1. CoPaI6 (space group #162): r²SCAN+U+rVV10 shifted to the HSE06 gap direct absorption at 589 nm 11 per μm
2. CeHf3O8 (space group #2), p-type transport: r²SCAN + SOC highest power factor over relaxation time (900 K) 16 ×10¹⁰ W/(m K² s)
3. Bi2OS2 (space group P4/nmm): r²SCAN+rVV10 and r²SCAN electron polaron mass 0.31 m_e
4. 1T-HfS2 (space group P-3m1), O on S's site, in the growth that favours it most: r²SCAN+rVV10 with HSE06 band edges formation energy with Fermi level at valence band top (charge 0) 0.73 eV
5. La6RhZn (space group #139): DFT-r2SCAN field gradient Vzz (Rh) -0.70 ×10²¹ V/m², field gradient's asymmetry (Rh) 0.00, field gradient Vzz (Zn) -3.45 ×10²¹ V/m², field gradient's asymmetry (Zn) 0.00, quadrupole coupling size (Zn) 10.2 MHz, highest NQR line (Zn) 3.05 MHz
6. Mg8AuZn2 (space group #71), 197Au nuclear gamma resonance (NGR) spectrum: DFT-r2SCAN quadrupole splitting (Au) -0.93 mm/s, field gradient Vzz (Au) -8.63 ×10²¹ V/m², field gradient's asymmetry (Au) 0.25
7. La5Ga2Al (space group I4/mcm): DFT-r2SCAN field gradient Vzz (Ga) 1.87 ×10²¹ V/m², field gradient's asymmetry (Ga) 0.45, quadrupole coupling size (Ga) 7.73 MHz, highest NQR line (Ga) 3.99 MHz, field gradient Vzz (Al) 0.53 ×10²¹ V/m², quadrupole coupling size (Al) 1.87 MHz
8. ZrTi2Cu (space group #71): DFT-r2SCAN quadrupole coupling size (Ti) 11.8 MHz, highest NQR line (Ti) 2.40 MHz, field gradient Vzz (Cu) 1.08 ×10²¹ V/m², field gradient's asymmetry (Cu) 0.97, quadrupole coupling size (Cu) 5.73 MHz, highest NQR line (Cu) 3.28 MHz
9. CaAuZnSi2 (space group #119), 197Au nuclear gamma resonance (NGR) spectrum: DFT-r2SCAN quadrupole splitting (Au) -1.32 mm/s, field gradient Vzz (Au) -12.5 ×10²¹ V/m², field gradient's asymmetry (Au) 0.00
10. La3Ir0.5Sb0.5O7 (space group Cmcm), random alloy: DFT-r2SCAN mean sizes of spin moments in atomic spheres (Ir) 0.80 μB
11. Ba6Au2I3Br (space group #12): r²SCAN+rVV10 electrons per atom (filled shells, Ba 5p) 6.0, band centre from the valence band top (filled shells, Ba 5p) -14.55 eV, electrons per atom (filled shells, Au 5d) 9.8, band centre from the valence band top (filled shells, Au 5d) -4.52 eV, electrons per atom (filled shells, I 5p) 5.7, band centre from the valence band top (filled shells, I 5p) -5.00 eV
12. CuRhSnS4 (space group #74), p-type transport: HSE06 + SOC Seebeck coefficient at 300 K (doping 1e+18 per cm³) 603 μV/K, Seebeck coefficient at 300 K (doping 1e+19 per cm³) 406 μV/K, Seebeck coefficient at 300 K (doping 1e+20 per cm³) 220 μV/K, Seebeck coefficient at 300 K (doping 1e+21 per cm³) 96 μV/K
13. Ba2ZnV2O8 (space group #14), geometry optimized with r2SCAN: evGW0 calculated least direct gap 6.26 eV
14. Sc2CoSn2 (space group I41/amd): r²SCAN + SOC magnetic anisotropy constant 0.084 MJ/m³, magnetic anisotropy energy 0.053 meV per magnetic atom
15. La2Rh4GeP3 (space group #115): DFT-r2SCAN universal anisotropy index 0.79
16. MnFeB (space group #62): r²SCAN + SOC magnetic anisotropy constant 0.077 MJ/m³, magnetic anisotropy energy 0.0069 meV per magnetic atom, magnetic anisotropy field 0.10 T, magnetic hardness parameter 0.17, bound on the energy product 146 kJ/m³